C15 Fe2Zr; DFT-PBEsol; E_f -0.31 eV/atom [experimental value: formation enthalpy = -75 kJ/mol, or -0.26 eV/atom]
Ti6AlInC2 (Pmma), 2 + 2 superlattice; DFT-r2SCAN (remark: doubtful: it includes the strain energy of another functional's geometry); E_f -0.68 eV/atom